Computed values

HISS gives CoCuIn (I4mm, No. 107) (at 12 GPa) a calculated band gap of 0.00 eV.

PET-OMat-S (machine-learned potential) predicts that Zn4SSeTe2 (C2/m) has a formation energy of -0.28 eV per atom.

r²SCAN predicts that Cu3MoSe4 (P-43m, No. 215) has a lattice constant a of 5.605 Å, a density of 5.680 g/cm³ and a mean distance to the nearest neighbour of 2.423 Å.

rev-vdW-DF2 gives F4In2Sn (I4/mmm, No. 139) a median energy of the optical transitions of 3.924 eV.